Formula & Space group & Case & Method & Remark & Result \\
\hline
VPbO$_{3}$Cl & Pnma & neutral O vacancy defect (2-fold site), cell size N$_{atoms}$ = 48 & DFT (PBEsol) & - & total spin magnetic moment of the cell 2 μB; maximum local spin moment 0.322 μB \\
AlZn$_{2}$PdY$_{4}$(10$\bar{1}$0) slab & R$\bar{3}$m & 7.2 Å thick film & r2SCAN+SOC & doubtful: it includes the strain energy of another functional's geometry & surface energy per unit area 1.28 J/m² \\